Compound  System  Functional  Remark  Share of the named motion in the band [%]
α-cristobalite SiO2(101) with 4.9 single silanols per nm²  band of the bend of CH bonded to two C and Hf (mixed with the Si-O stretch of OH bonded to Si; the 5th highest in wavenumber of 6 such; 5 modes per cell) at the reacting site after the step O-H* + HfCp2Cl2 → O-Hf(C5H5)2Cl* + HCl, 1.6 nm² cell  r²SCAN+rVV10  the product may have lower forms  60